Simulation summary

According to DFT (PBEsol), the barium manganese niobium oxide Ba2MnNbO6 (space group Fm-3m) (spin polarization neglected) has a DOS within ~0.4 eV of E_F of 0.583 states/eV per atom and an energy relative to the FM-initialized state of 731.7 meV per Mn atom.
At the DFT (PBEsol) level, Ti3VC2P2 (space group P-6m2) (P-6m2-ordered, unlike-pair fraction 20%) shows a DOS within ~0.4 eV of E_F of 0.458 states/eV per atom, a Voigt–Reuss–Hill shear modulus of 122.0 GPa, a Young's modulus E in the Hill approximation of 306.8 GPa, a frequency of the highest optical mode at Γ in the computed cell of 615.3 cm-1, an energy relative to the P3m1 ordering of -0.545 meV atom⁻¹ and a ν_VRH of 0.257.